DFT results

Task: estimate the PBE result for a neutral Ga vacancy (VGa) in GaAl2P3 [C222] (24-atom simulation cell, with respect to the elemental phases) (remark: doubtful: it includes the strain energy of another functional's geometry).
Answer: formation energy 4.2 eV

Task: estimate the vdW-DF-cx result for a neutral Br vacancy in RuIrBr6 [P-31m] (24-atom cell, from the pure elements) (remark: doubtful: it includes the strain energy of another functional's geometry).
Answer: formation energy 3.1 eV

Q: What does PBE give for a neutral Co vacancy (VCo) in Co2HfSi2 [I4/mmm] (biaxial ε∥ = -1.5%, (001) plane in the ordered lattice's basis, cell size 25 atoms, μi at pure-element values)?
A: The formation energy is 1.5 eV.

Q: What does MACE-MPA-0+D3(BJ) (machine-learned potential) give for a neutral S vacancy in a sheet of GeSSe (36-atom cell, from the pure elements)?
A: The formation energy is 0.9 eV.